Computed values

At the r2SCAN+rVV10 level, Sn-substituted HfO₂ (monoclinic, P21/c) with a Sn cation fraction of 6.25% (zero pressure, one Hf₃₀Sn₂O₆₄ SQS) (remark: not checked against measurements) shows a shortest edge length of the pseudo-cubic unit cell of 5.092 Å, an intermediate axis length of the pseudocubic unit cell of 5.176 Å and a length of the longest pseudocubic cell edge of 5.270 Å.
According to rev-vdW-DF2, the CH₃CHCH₂ adsorbate on Cu(111) has a nearest-neighbour C_ads–Cu_surf distance of 2.30 Å, a d_max(C-H) within the adsorbate of 1.10 Å and a longest carbon-carbon bond length in the adsorbate of 1.50 Å.
At the B2GP-PLYP-D3(BJ)//ωB97X-D3(BJ) level, gaseous AsF5 (name: arsenic pentafluoride) (remark: not checked against measurements) shows an adiabatic ionisation potential (AIP) for forming the cation as weakly bound fragments of 13.55 eV, an EA_v of 0.57 eV, an adiabatic electron affinity EA_ad of 2.63 eV and a vertical detachment energy (VDE) of the anion of 4.42 eV.
According to r2SCAN meta-GGA, a Se–O defect pair (Se_Si–Oᵢ) in diamond cubic Si (charge +2, Cs symmetry, atom: the defect's O, with 2 Si as neighbours) has a single-atom spring constant k_max along the stiffest direction with all other atoms clamped of 59.7 eV/Å², an on-site IFC (intermediate axis, other atoms fixed) of 3.77 eV/Å² and a smallest eigenvalue of the on-site force-constant matrix with all other atoms held fixed of 1.35 eV/Å².
At the PBEsol on HSE06 geometries level, Li on Zn's site in InGaZnO4 (P2/m) (Ga and Zn ordered in rows, charge 0, spin 1/2, about C1 symmetry, nucleus: Ga with 5 O at 1.87 to 2.12 Å, 1.91 Å from the atom with the most spin) (remark: the isotropic part lacks core polarization) shows a Fermi contact term for ⁶⁹Ga of -68.5 MHz and an anisotropic part (A∥ − a_iso)/2 of the ⁶⁹Ga hyperfine interaction of -0.90 MHz.
At the r2SCAN on HSE06 geometries level, N on O's site in α-quartz GeO2 (P3121) (charge +1, spin 1, about C1 symmetry, nucleus: Ge with 3 O at 1.71 to 1.73 Å and 1 N at 1.93 Å, 1.93 Å from the atom with the most spin) (remark: a lower, rearranged state exists; the isotropic part lacks core polarization) shows an isotropic ⁷³Ge hyperfine constant of 9.82 MHz and a ⁷³Ge dipolar hyperfine constant T (A∥ = a_iso + 2T) of 0.42 MHz.
At the PBEsol on rescaled r2SCAN geometries level, B bound to the Si vacancy in Ni3 Si1 (Pm-3m, no. 221) (B coordinated by 12 Ni) (remark: not checked against measurements) shows a binding energy E_b between the vacancy and the B interstitial (zero-point vibrations omitted, positive if binding is favourable) of 2.31 eV and a B–vacancy binding energy (relative to interstitial B, positive for attraction, with r2SCAN ZPE correction) of 2.42 eV.
At the r2SCAN+rVV10 level, iodoethane adsorbed on methylated amorphous SiO₂ as a model for SiOCH, with 2.8 Si–CH₃ nm⁻² and 1.4 OH nm⁻² (1.45 nm² supercell) (remark: not checked against measurements; one patch of a glass that a learned potential made; the slab may have a lower form) shows an adsorption energy for molecular (undissociated) adsorption, negative if favourable of -0.54 eV.
According to transition-state theory on r2SCAN+rVV10, the reaction [C4H10O3P]* + Ru(tmm)(CO)3 → [C4H10O3P]Ru(tmm)(CO)2* + CO (Ru(tmm)(CO)3 = tricarbonyl(trimethylenemethane)ruthenium) at a full inhibitor layer of butylphosphonic acid (bound by BuPO3H2 + OH* → PC4H10O3* + H2O; 5.4 per nm²), less one molecule per cell, on amorphous Al2O3 with 7.2 OH per nm² (1.11 nm² cell, gas at 10 Pa) (remark: not checked against measurements; one patch of a glass that a learned potential made; the reference layer relaxed to a lower form; the slab has a lower form; with estimated vibrations) has a lg(r_net / s⁻¹) per site, competing pathways excluded, T = 150 °C of -15.3, a lg(r_net / s⁻¹) per site, competing pathways excluded, T = 250 °C of -12.7 and a lg(r_net / s⁻¹) per site, competing pathways excluded, T = 350 °C of -10.9.
According to LAK + defect scattering theory, Si-site Ge (GeSi) in Si2 Ti1 (Cmcm, no. 63) (Si 4c site with nearest-neighbor Si at 2.51 Å) (remark: not checked against measurements) has an average residual resistivity per at.% over crystal directions, dilute limit of 0.581 μΩ cm per at.%.
At the RPBE//r2SCAN+rVV10 level, the reaction SiMe3(NHSiMe3) → SiMe3* + NHSiMe3* (SiMe3(NHSiMe3) = hexamethyldisilazane) on pristine (100) surface of TiN (1.16 nm² supercell) (remark: r2SCAN+rVV10 missed its lab check on barriers; crowded by its periodic images) shows an E_TS − E_IS, with the adsorbed state as initial state (IS) of 1.95 eV and an apparent activation energy relative to the separated reactants of 2.76 eV.
At the rev-vdW-DF2 level, WCl6 adsorbed on bare Co(0001) (coverage 1.19 per nm², reacted: split into WCl4 (on Co) and 2 × Cl (on Co), 2 W-Cl bonds opened) (remark: the same calculation in r2SCAN+rVV10 missed its lab check; other products may be lower) shows an adsorption energy with surface reaction, referenced to the gas-phase molecule (exothermic negative) of -5.17 eV.
At the r2SCAN+rVV10 level, a substrate-free ultrathin HfO₂ film (polar orthorhombic Pmn21 parent phase, (011) orientation, 8 cation layers) (indexing cell: 3.4 × 5.1 × 3.8 Å, surfaces: bare, face naming: by as-cut polarization) (remark: not checked against measurements; the film left that phase as it relaxed, and what it became depends on the search; the phase may yet survive in DFT; a lower form may have been missed) shows an excess stress per surface in the direction of the 6.81 Å cell edge (positive values tensile) of 8.56 N/m, a half the slab's total excess 2D stress perpendicular to the 6.81 Å lattice vector (tensile positive) of -4.53 N/m and an absolute in-plane excess shear stress per surface parallel to the 6.81 Å cell edge of 2.99 N/m.
According to CCSD(T)//PBE0-D3(BJ), the gas-phase reaction GaCl3(C2H4) → GaCl3 + C2H4 has a bond-breaking enthalpy at 298 K of 41.0 kJ/mol.
According to r2SCAN+rVV10, wurtzite-type ZnO with beryllium substituted on 25% of the cation sites ((0001) film, ε_xx = ε_yy = -3%, single SQS cell (Zn₃₆Be₁₂O₄₈)) (remark: this method missed its lab check) has an ion-clamped dielectric constant perpendicular to c of 3.83 and a high-frequency dielectric constant parallel to the c axis of 4.03.
According to PBEsol on r2SCAN geometries, La_i in amorphous W₂N (initially placed in the largest voids and relaxed, averaged over sites) (remark: the same calculation in r2SCAN missed its lab check; a learned potential made the glass; other atoms move most in some hops; single hops understate the barrier to diffusion) has a lowest barrier for a single hop of 3.35 eV and a transition-state solution energy for the easiest hop, relative to bulk lanthanum of 1.77 eV.
At the ωB97M-V//ωB97X-D3(BJ) level, the gas-phase DEA channel C₂H₅F + e⁻ → CH₂FCH₂⁻ (as loosely bound fragments) + H (parent molecule: fluoroethane) (remark: not checked against measurements) shows a thermochemical threshold at 0 K of 2.55 eV.
At the r2SCAN meta-GGA level, La10 O3 Si8 (P6/mmm, no. 191) (crystal structure from r2SCAN) shows a resistivity–mean free path product for transport along a, constant-λ approximation of 39.1 ×10⁻¹⁶ Ω m², a ρ₀λ product along c (constant mean free path approximation) of 32.2 ×10⁻¹⁶ Ω m² and a ρλ (constant λ, from direction-averaged σ) of 36.5 ×10⁻¹⁶ Ω m².
According to PBEsol ΔSCF on r2SCAN+rVV10 geometries, a C atom (bonded to 3 H and Si; one of 3 alike) of intact adsorbed SiMe3(OH) on bare CoSi2(111), ending in a Si-Co-Si trilayer (coverage 0.91 per nm²) (remark: its lab check passed, but had no case like this; the hole is probably overscreened in this small cell) has a binding energy of the C 1s photoemission line (zero at the Fermi level, calibrated using one measured line) of 284.63 eV.
According to B3LYP-D4/C-PCM with no outer waters, [Cr(C₆H₄O₂)(H₂O)₄]⁺(aq) (octahedral, quartet, ligand bound by 2 phenolic O; ligand, in any protonation state: catecholate) has a bond length from Cr to the ligand's phenolic O of 1.900 Å, a shortest chromium–water bond length of 2.044 Å and a longest Cr–O(aqua) distance of 2.076 Å.
At the r2SCAN meta-GGA level, wurtzite-structure GaN containing 2.08 at.% lithium and 4.17 at.% hafnium relative to total cations (stress-free, Ga₄₅Hf₂LiN₄₈ SQS supercell, one configuration, monodomain) (remark: not checked against measurements) shows an e33 of 0.85 C/m², an e31 of -0.42 C/m², an e15 of -0.27 C/m² and an effective piezoelectric stress coefficient e31,f of a clamped film of -0.65 C/m².
According to r2SCAN + T-matrix and Boltzmann transport, Al-site Ce (CeAl) in wurtzite AlN (+1 charge state, 1 × 10²⁰ defects per cm³, excluding phonon scattering by free carriers) (remark: this method missed its lab check on dopants that give free carriers; the defect's scattering is probably a little low) has an average phonon-defect scattering rate at 2 THz due to force-constant changes only of 2.2 ns⁻¹, an average phonon-defect scattering rate at 3 THz due to force-constant changes only of 19 ns⁻¹, an average phonon-defect scattering rate at 4 THz due to force-constant changes only of 170 ns⁻¹, an average phonon-defect scattering rate at 6 THz due to force-constant changes only of 170 ns⁻¹, an average phonon-defect scattering rate at 8 THz due to force-constant changes only of 100 ns⁻¹ and an average phonon-defect scattering rate at 12 THz due to force-constant changes only of 47 ns⁻¹.
According to PBEsol+SOC + Landauer transport, the bcc Mo(110) / P63/mmc Al3Ir(11-20) junction (bottom layer first, 9 lower to 1 upper surface cells, strain at most 2.8%, close-packed rows parallel) (remark: the same calculation in r2SCAN missed its lab check on sharp joins of pure metals; an idealized interface) has a RA product of 4.99 fΩ m², a 1 − T̄ for electrons incident from the lower Mo (T̄ = mean transmission probability) of 88.6 %, a mean R for electrons entering the interface from the upper Al₃Ir of 53.5 % and a specific Landauer conductance (per unit area) of 0.1422 ×10¹⁵ S/m².
At the r2SCAN+rVV10 with HSE06 band edges level, H in an interstitial position (Hᵢ) in hexagonal BN (remark: the host's gap may be too narrow) shows a (-1/+1) thermodynamic transition level above the valence band edge of 3.02 eV and a (-1/+1) thermodynamic transition level below the conduction band edge of 2.49 eV.
According to transition-state theory on rev-vdW-DF2//r2SCAN+rVV10, the reaction N-H* + Hf(NMe2)4 → N-Hf(NMe2)3* + HNMe2 (Hf(NMe2)4 = tetrakis(dimethylamido)hafnium) at a full inhibitor layer of pivalic acid (bound by tBuCOOH + NH2* → C5H9O2* + NH3; 3.4 per nm²), less one molecule per cell, on a-Si₃N₄ surface bearing 4.3 NH₂ groups and 4.3 NH groups per nm² (cell footprint 1.16 nm², gas pressure set to 10 Pa) (remark: not checked against measurements; its edge-sharing tetrahedra may be unusually reactive; one patch of a glass that a learned potential made; the slab has a lower form; with estimated vibrations) has an Arrhenius activation energy of the reaction from the adsorbed state at 250 °C of 2.70 eV, a log10[k(250 °C)/s⁻¹] for the adsorbed precursor state reacting of -17.4, a log10(k_rev/s⁻¹) at 250 °C of 10.4 and a base-10 logarithm of the reactive sticking coefficient, 250 °C of -30.7.
According to PBEsol ΔSCF on r2SCAN+rVV10 geometries, an I atom (bonded to 3 Rh of the surface; one of 2 alike) of reacted SiH2I2 (split into SiH (on Rh), H (on Rh) and 2 × I (on Rh)) on clean Rh(111) (θ = 1.01 nm⁻²) (remark: its lab check passed, but had no case like this; other products may be lower) has a binding energy of the I 3d5/2 photoemission line (zero at the Fermi level, calibrated using one measured line) of 619.79 eV.
According to ωB97M-V//ωB97X-D3(BJ), the gas-phase dissociation Zn(CH2tBu)Cl⁻ → ZnCl + CH2tBu⁻ (remark: not checked against measurements) has an energy change on dissociation at 0 K of 3.25 eV.
At the CCSD(T)//ωB97X-D3(BJ) level, the gas-phase dissociative ionization e⁻ + BH(NEtMe) → B(NEtMe)⁺ + H + 2 e⁻ (remark: not checked against measurements) shows a thermochemical threshold at 0 K of 11.05 eV.
At the RPBE//rev-vdW-DF2 level, the reaction Ru(dmbd)(CO)3(g) + 5/4 CH3CH2OH(g) → Ru(s) + 5/4 dmbd(g) + 5/4 CH3CHO(g) + 3/2 CO2(g) (dmbd: 2,3-dimethylbutadiene) (remark: this method missed its lab check, putting depositions too far uphill) shows an electronic energy of reaction of -0.06 eV, a reaction free energy at 200 °C with each gas at 1 bar of -1.29 eV, a reaction free energy at 300 °C with each gas at 1 bar of -1.52 eV and a reaction free energy at 400 °C with each gas at 1 bar of -1.74 eV.
According to rev-vdW-DF2, one Rh atom on free-standing monolayer 1H-NbS2 with one S vacancy in the upper face (remark: not checked against measurements) has an energy barrier for passing through the monolayer from its lowest-energy site of 1.64 eV.
According to r2SCAN meta-GGA, an O atom (bonded to 2 In and 1 Ga; 3.79 Å from the defect) at interstitial H (charge -1; as a hydroxyl; nearest metals Ga at 2.4 Å, In at 2.7 Å, In at 2.8 Å, In at 2.8 Å and In at 3.2 Å) in In-Ga-O in the amorphous phase (In:Ga at. ratio 2:1) (remark: not checked against measurements; a learned potential made the glass; it may ionize in a larger cell; metals trap two of the electrons, and in HSE06 such forms are almost never as stable as charge +1; without the cell's charged background, about 0.2 eV higher per unit of positive charge; with the core hole its sign may differ) has an initial-state ΔBE(O 1s) vs. the O mean in the defect-free film of -0.09 eV and an O 1s binding energy shift without final-state effects, relative to the same atom in the absence of the defect of 0.09 eV.
At the HSE06 hybrid DFT level, a Si atom (bonded to 1 O at 1.63 Å, 1 Si at 2.32 Å and 1 Ge at 2.37 Å; 0.0 Å from the defect's centre; 0.7 Å into the Si0.5Ge0.5 from the interface) at a Si dangling bond (backed by one Ge, one O and one Si) (charge 0; spin moment 1 μB; 0.7 Å into the Si0.5Ge0.5 from the interface) in a stack of film of SiO₂ on (001) Si₀.₅Ge₀.₅ fully strained to Si (remark: one small model of the interface; the alloy is an ordered stand-in) shows a ground-state intrinsic atomic orbital charge q_IAO of Si of 0.57 e.